a-In2O3-ZnO-Al2O3 (molar ratio 37:51.9:11.1) by r2SCAN+rVV10 (remark: a learned potential made the glass) → density 5.992 g/cc, Young's modulus 108 GPa, mean coordination of the cations 4.97, bond length (mean) 2.063 Å, formation energy per atom -1.93 eV/atom
a-La2O3-SiO2-Al2O3 (molar ratio 33.3:51.9:14.8) by r2SCAN with HSE06's shift (remark: a learned potential made the glass) → n(633 nm) 1.804
amorphous In72Zn19Hf9 oxide by r2SCAN (remark: a learned potential made the glass) → εs 17.5
a-Se61Ge30Te9 by r2SCAN with HSE06's shift (remark: a learned potential made the glass) → n(1550 nm) 2.565